crystal & space group & case & method & remark & result \\
\hline
Zn and Hf co-doped wurtzite AlN (8.33% and 8.33% of cation sites, respectively) & - & (0001)-oriented film at -2% biaxial strain, single Al40Zn4Hf4N48 special quasirandom structure & r2SCAN & the same calculation in r2SCAN+rVV10 missed its lab check & optical dielectric constant normal to the c-axis 4.57; out-of-plane optical dielectric constant (parallel to c) 4.88 \\
the reaction CH2CH* → C2H2* + H* on Ni/Si-terminated NiSi(111) & - & - & harmonic transition-state theory on rev-vdW-DF2 & this method missed its lab check on barriers & base-10 logarithm of the forward reaction rate constant in s⁻¹ at 200 °C 0.7; base-10 logarithm of the forward reaction rate constant in s⁻¹ at 300 °C 2.9; base-10 logarithm of the forward reaction rate constant in s⁻¹ at 400 °C 4.5; log10 of the backward rate constant in site⁻¹ s⁻¹ at 300 °C and unit coverages 3.9 \\
Ru_3 on ML 1T-PtSe2 & - & most favorable stacked or standing-up configuration & r2SCAN+rVV10 & - & minimum Ru-Ru interatomic distance in the cluster 2.35 Å; d_min to surface Se 2.31 Å; overall charge state of the cluster from Bader charge analysis 0.51 e; cluster-projected net spin moment, Hirshfeld scheme 3.3 Bohr magnetons; adhesion energy relative to the free cluster frozen in its supported geometry (positive = bound) 4.26 eV \\
gaseous In(NEtMe)2⁻ & - & singlet, anion of: bis(ethylmethylamido)indium & ωB97X-D3(BJ) & - & zero-point energy E_ZP 5.916 eV \\
alpha-Si3N4 & - & As-on-N substitution (As_N), Wyckoff position 6c, coordinated by 3 Si at an average distance of 1.73 Å, most favourable growth conditions, Δμ_As = -0.09 eV and Δμ_N = -2.11 eV relative to the elemental phases & r2SCAN with HSE06 band edges & not converged with the cell's size; an unsure finite-size correction; not checked against measurements & formation energy at the VBM for charge state +4 1.74 eV; formation energy at the VBM for charge state +3 1.87 eV \\
reaction Mo(CH2CHCH2)Cp(CO)2* → Mo(CH2CHCH2)(CO)2* + (Cp)* on Mo(110) precovered with 1.7 CH2CHCH2 per nm² & - & simulation cell of 1.75 nm² in the surface plane & optB88-vdW//rev-vdW-DF2 & the same calculation in rev-vdW-DF2 missed its lab check on clean surfaces' barriers; an adsorbed state may be short-lived; a lower path may have been missed; only an estimate, as no saddle converged; DFT didn't follow the whole path & activation energy from the adsorbed reactant 2.81 eV \\
α-cristobalite SiO2(101) with 4.9 Q³ silanols/nm² & - & C atom (in C2H7AlN; bonded to 3 H and C) of the adsorbed product of the step O-AlEt2* + NH3 → O-AlEt(NH2)* + C2H6 (earlier: AlEt3 monomer binds at O-H and loses Et as C2H6), coverage = 0.61/nm2 & PBEsol ΔSCF on r2SCAN+rVV10 geometries & its lab check passed, but had no case like this; the product may have lower forms & C 1s core-level binding energy (CLBE, from the surface's pre-adsorption vacuum level, aligned to one measured peak) 289.76 eV \\
Ir(CH2CHCHCH2)Cp adsorbed on Ir(111) & - & - & r2SCAN+rVV10//rev-vdW-DF2 & the same calculation in rev-vdW-DF2 missed its lab check on binding energies & harmonic Gibbs free energy of adsorption at 10 Pa and 200 °C 0.03 eV; harmonic Gibbs free energy of adsorption at 10 Pa and 300 °C 0.31 eV; harmonic Gibbs free energy of adsorption at 10 Pa and 400 °C 0.60 eV \\
aqueous [Sn(OH)3(H2O)3]⁺/[Sn(OH)3]⁻ redox couple (2 e⁻, 3 H2O released on reduction) & - & - & PBE0-D3(BJ)/SMD//B3LYP-D4 with 12 explicit outer waters & the method's mean absolute error on like measurements is 0.19 V; a structure keeps a stray imaginary mode & standard redox potential (vs. SHE) -0.09 V \\
amorphous gallium-zinc oxide (1:1 Ga:Zn) & - & Ga atom (bonded to 4 O; 3.77 Å from the defect) at an O vacancy holding two H (charge 0; as two H on metals; the missing O was bonded to 2 Ga and 2 Zn; nearest metals Ga at 1.9 Å, Zn at 2.3 Å, Zn at 2.7 Å, Zn at 3.0 Å and Ga at 3.0 Å) & r2SCAN & not checked against measurements; a learned potential made the glass; with the core hole its sign may differ & initial-state contribution to the Ga 1s binding energy shift from the average over Ga atoms in the defect-free film 0.58 eV; initial-state ΔBE(Ga 1s) vs. the same atom without the defect 0.01 eV \\
MgO & Fm-3m & recoiling O atom, bonded to 6 Mg, 184-atom cell at 0 K, kicked along [-0.24 -0.73 1], 37° from pointing at a bonded neighbour, on a line that passes 0.7 Å from the O atom 2.9 Å ahead, one trajectory after a recoil of 24.8 eV & RPBE on r2SCAN geometries & not checked against measurements & highest potential energy of any trajectory frame, referenced to the ideal crystal 19.11 eV \\
dissociative electron attachment to gas-phase SiCl3(NiPr2) forming NiPr2⁻ and SiCl3 & - & - & PBE0-D3(BJ)//ωB97X-D3(BJ) & not checked against measurements & thermochemical onset at 0 K 3.27 eV \\